First-principles data

- BN (F-43m), O on N's site next to a vacancy of N, charge +1, spin 1/2, about Cs symmetry, nucleus: B with 3 N at 1.54 to 1.61 Å and 1 B at 1.93 Å, 1.93 Å from the atom with the most spin: DD-PBE0 on HSE06 geometries (remark: this charge is never the stable one) isotropic ¹¹B hyperfine coupling constant 91.1 MHz, dipolar hyperfine coupling T of ¹¹B (A∥ = a_iso + 2T) 14.9 MHz, ¹¹B nuclear quadrupole coupling eQV_zz/h 0.73 MHz, Voronoi atomic spin population ρ 0.169 electrons